{"compound": "α-cristobalite SiO2(101) slab bearing 4.9 single silanols (≡Si-OH) per square nanometer of surface", "system": "band of the Si-O stretch of OH bonded to Si (mixed with the motion of the slab's own bonds; 4 modes per cell) at the reacting site before the step Mg-O-H* + HfCl4 → Mg-O-HfCl3* + HCl (earlier: MgCp2 binds at O-H and loses Cp as CpH, then H2O replaces the grafted group's Cp with OH, releasing CpH), 1.6 nm² surface cell", "method": "PBEsol", "remark": "other bonds also changed, which the equation doesn't show", "mean length of the bonds involved in the stretch [Å]": 1.647}
{"compound": "β-Si3N4(0001) with surface densities of 6.0 nm⁻² for NH2 and 6.0 nm⁻² for NH", "system": "band of the N-C stretch of CH3 bonded to N (mixed with the N-C stretch of CH2 bonded to C and N; C-C stretch of CH3 bonded to C; one mode per cell) at the reacting site after the step N-Hf(NH2)(NEtMe)2* + NH3 → N-Hf(NH2)2(NEtMe)* + HNEtMe (earlier: Hf(NEtMe)4 binds at N-H and loses NEtMe as HNEtMe, then NH3 replaces the grafted group's NEtMe with NH2, releasing HNEtMe), 1.5 nm² surface cell", "method": "r2SCAN+rVV10", "remark": "the product may have lower forms", "mean length of the bonds involved in the stretch [Å]": 1.452, "Cartesian interatomic force constant along the bond [eV/Å²]": 19.5, "contribution of the assigned motion to the band [%]": 35}
{"compound": "hydroxylated α-Al2O3(0001), with 15.3 bridging OH per nm²", "system": "band of the O-H stretch of hydrogen-bonded OH bonded to Hf (one mode per cell) at the reacting site after the step O-H* + O-Hf(OH)3* → (O)2Hf(OH)2* + H2O (earlier: HfCl4 binds at O-H and loses Cl as HCl, then H2O replaces the grafted group's Cl with OH, releasing HCl (three times)), 1.4 nm² cell", "method": "PBEsol", "remark": "the product may have lower forms", "mean length of the bonds involved in the stretch [Å]": 0.982}